crystal & space group & method & result \\
\hline
Rb$_2$InPuCl$_6$ & P2$_1$/c & r²SCAN+rVV10 & electron effective mass m$_n$* (density of states) 11 mₑ; N$_c$ at 300 K 9.6e+20 per cm³; energy of the next same-spin conduction band above the lowest conduction band 0.00 eV; opposite-spin CB edge relative to the overall CB minimum 1.63 eV; m*$_{DOS}$,h 24 mₑ; effective density of states at the valence band edge at 300 K 2.9e+21 per cm³ \\
C$_4$H$_4$Mo$_2$N$_2$O$_6$ & Pbca & r²SCAN+rVV10 & electron effective mass m$_n$* (density of states) 1.5 mₑ; N$_c$ at 300 K 4.7e+19 per cm³; energy difference between the first and second conduction bands 0.00 eV; hole effective mass 1.5 mₑ; m*$_{DOS}$,h 3.4 mₑ; effective density of states at the valence band edge at 300 K 1.5e+20 per cm³ \\
Ca3Mn2O7 & Cmc21 & r²SCAN+U & electron effective mass m$_n$* (density of states) 1.5 mₑ; N$_c$ at 300 K 4.4e+19 per cm³; energy of the next same-spin conduction band above the lowest conduction band 0.01 eV; hole effective mass 7.7 mₑ; m*$_{DOS}$,h 11 mₑ; effective density of states at the valence band edge at 300 K 8.7e+20 per cm³ \\
AlTe & P-6m2 & r²SCAN+rVV10 & electron effective mass m$_n$* (density of states) 2.3 mₑ; N$_c$ at 300 K 8.6e+19 per cm³; energy difference between the first and second conduction bands 0.00 eV; hole effective mass 0.41 mₑ; m*$_{DOS}$,h 0.72 mₑ; effective density of states at the valence band edge at 300 K 1.5e+19 per cm³ \\
C5H5N5O2 & P-1 & r²SCAN+rVV10 & electron effective mass m$_n$* (density of states) 7.7 mₑ; N$_c$ at 300 K 5.4e+20 per cm³; energy difference between the first and second conduction bands 0.10 eV; hole effective mass 11 mₑ; m*$_{DOS}$,h 7.9 mₑ; effective density of states at the valence band edge at 300 K 5.5e+20 per cm³ \\
Ag$_2$NiVS$_4$ & P$\bar{4}$2m & r2SCAN meta-GGA & electron effective mass m$_n$* (density of states) 14 mₑ; N$_c$ at 300 K 1.3e+21 per cm³; energy of the next same-spin conduction band above the lowest conduction band 0.00 eV; hole effective mass 0.80 mₑ; m*$_{DOS}$,h 0.84 mₑ; effective density of states at the valence band edge at 300 K 1.9e+19 per cm³ \\
Na$_5$SrCl$_7$ & Cmcm & r2SCAN meta-GGA & electron effective mass m$_n$* (density of states) 0.50 mₑ; N$_c$ at 300 K 8.9e+18 per cm³; energy difference between the first and second conduction bands 0.00 eV; hole effective mass 3.6 mₑ; m*$_{DOS}$,h 3.1 mₑ; effective density of states at the valence band edge at 300 K 1.4e+20 per cm³ \\
KHg$_2$PdF$_8$ & P$\bar{1}$ & r2SCAN meta-GGA & electron effective mass m$_n$* (density of states) 10 mₑ; N$_c$ at 300 K 8.1e+20 per cm³; energy of the next same-spin conduction band above the lowest conduction band 0.09 eV; m*$_{DOS}$,h 21 mₑ; effective density of states at the valence band edge at 300 K 2.3e+21 per cm³; ΔE to next VB (same spin) 0.38 eV \\
C$_{11}$H$_{13}$NO$_3$S & P$\bar{1}$ & r²SCAN+rVV10 & electron effective mass m$_n$* (density of states) 7.6 mₑ; N$_c$ at 300 K 5.3e+20 per cm³; energy difference between the first and second conduction bands 0.18 eV; m*$_{DOS}$,h 17 mₑ; effective density of states at the valence band edge at 300 K 1.7e+21 per cm³; energy separation between the two highest valence bands 0.04 eV \\
CuPtCl$_4$ & C2/c & r²SCAN+rVV10 & electron effective mass m$_n$* (density of states) 7.0 mₑ; N$_c$ at 300 K 4.7e+20 per cm³; energy of the next same-spin conduction band above the lowest conduction band 0.00 eV; hole effective mass 1.9 mₑ; m*$_{DOS}$,h 1.8 mₑ; effective density of states at the valence band edge at 300 K 6.2e+19 per cm³ \\
Na2CdSnCl6 & R3 & r²SCAN+rVV10 & electron effective mass m$_n$* (density of states) 1.9 mₑ; N$_c$ at 300 K 6.5e+19 per cm³; energy difference between the first and second conduction bands 1.01 eV; hole effective mass 2.3 mₑ; m*$_{DOS}$,h 6.2 mₑ; effective density of states at the valence band edge at 300 K 3.8e+20 per cm³ \\
ordered CuAlSe$_{1.5}$S$_{0.5}$ & C2 & r2SCAN meta-GGA & electron effective mass m$_n$* (density of states) 0.18 mₑ; N$_c$ at 300 K 2e+18 per cm³; energy difference between the first and second conduction bands 0.39 eV; hole effective mass 0.92 mₑ; m*$_{DOS}$,h 1.1 mₑ; effective density of states at the valence band edge at 300 K 2.8e+19 per cm³ \\
Cs5Au2OI & Immm & r²SCAN+rVV10 & electron effective mass m$_n$* (density of states) 1.9 mₑ; N$_c$ at 300 K 6.6e+19 per cm³; energy difference between the first and second conduction bands 0.12 eV; hole effective mass 1.1 mₑ; m*$_{DOS}$,h 5.9 mₑ; effective density of states at the valence band edge at 300 K 3.6e+20 per cm³ \\
Cu$_3$TeS$_3$F & R3m & r2SCAN meta-GGA & electron effective mass m$_n$* (density of states) 1.7 mₑ; N$_c$ at 300 K 5.7e+19 per cm³; energy difference between the first and second conduction bands 0.74 eV; hole effective mass 0.84 mₑ; m*$_{DOS}$,h 0.78 mₑ; effective density of states at the valence band edge at 300 K 1.7e+19 per cm³ \\
ScTaO$_4$ & P2$_1$/c & r2SCAN meta-GGA & electron effective mass m$_n$* (density of states) 1.1 mₑ; N$_c$ at 300 K 3e+19 per cm³; energy difference between the first and second conduction bands 0.53 eV; hole effective mass 2.3 mₑ; m*$_{DOS}$,h 2.4 mₑ; effective density of states at the valence band edge at 300 K 9.5e+19 per cm³ \\
NaRuP$_2$O$_7$ & C2 & r2SCAN meta-GGA & electron effective mass m$_n$* (density of states) 1.9 mₑ; N$_c$ at 300 K 6.6e+19 per cm³; energy of the next same-spin conduction band above the lowest conduction band 1.92 eV; opposite-spin CB edge relative to the overall CB minimum 1.18 eV; hole effective mass 3.3 mₑ; m*$_{DOS}$,h 2.3 mₑ \\
SO$_2$ClF & Pca2$_1$ & r²SCAN+rVV10 & electron effective mass m$_n$* (density of states) 1.4 mₑ; N$_c$ at 300 K 4.3e+19 per cm³; energy difference between the first and second conduction bands 0.08 eV; hole effective mass 21 mₑ; m*$_{DOS}$,h 19 mₑ; effective density of states at the valence band edge at 300 K 2e+21 per cm³ \\
Y$_2$MgS$_4$ & Pnma & r2SCAN meta-GGA & electron effective mass m$_n$* (density of states) 0.93 mₑ; N$_c$ at 300 K 2.2e+19 per cm³; energy difference between the first and second conduction bands 0.03 eV; hole effective mass 0.79 mₑ; m*$_{DOS}$,h 0.85 mₑ; effective density of states at the valence band edge at 300 K 2e+19 per cm³ \\
IrPSe & P2$_1$/c & r2SCAN meta-GGA & electron effective mass m$_n$* (density of states) 1.9 mₑ; N$_c$ at 300 K 6.7e+19 per cm³; energy difference between the first and second conduction bands 0.00 eV; hole effective mass 0.40 mₑ; m*$_{DOS}$,h 0.72 mₑ; effective density of states at the valence band edge at 300 K 1.5e+19 per cm³ \\
C$_{15}$H$_{11}$ClLiN$_3$O$_4$ & P$\bar{1}$ & r²SCAN+rVV10 & electron effective mass m$_n$* (density of states) 4.3 mₑ; N$_c$ at 300 K 2.2e+20 per cm³; energy difference between the first and second conduction bands 0.04 eV; hole effective mass 8.5 mₑ; m*$_{DOS}$,h 8.0 mₑ; effective density of states at the valence band edge at 300 K 5.7e+20 per cm³ \\
KNa5H6 & C2/m & r2SCAN meta-GGA & electron effective mass m$_n$* (density of states) 0.85 mₑ; N$_c$ at 300 K 2e+19 per cm³; energy difference between the first and second conduction bands 0.87 eV; hole effective mass 2.7 mₑ; m*$_{DOS}$,h 6.0 mₑ; effective density of states at the valence band edge at 300 K 3.7e+20 per cm³ \\
CeTiV$_2$O$_6$ & P1 & r²SCAN+U & electron effective mass m$_n$* (density of states) 13 mₑ; N$_c$ at 300 K 1.1e+21 per cm³; energy of the next same-spin conduction band above the lowest conduction band 0.40 eV; m*$_{DOS}$,h 36 mₑ; effective density of states at the valence band edge at 300 K 5.4e+21 per cm³; ΔE to next VB (same spin) 0.35 eV \\
RbBeBr$_3$ & C2/m & r²SCAN+rVV10 & electron effective mass m$_n$* (density of states) 0.34 mₑ; N$_c$ at 300 K 5e+18 per cm³; energy difference between the first and second conduction bands 0.46 eV; hole effective mass 3.4 mₑ; m*$_{DOS}$,h 7.6 mₑ; effective density of states at the valence band edge at 300 K 5.3e+20 per cm³ \\
Cs$_2$Bi(CO$_3$)$_2$ & C2/m & r2SCAN meta-GGA & electron effective mass m$_n$* (density of states) 19 mₑ; N$_c$ at 300 K 2.1e+21 per cm³; energy of the next same-spin conduction band above the lowest conduction band 1.12 eV; hole effective mass 34 mₑ; m*$_{DOS}$,h 16 mₑ; effective density of states at the valence band edge at 300 K 1.7e+21 per cm³ \\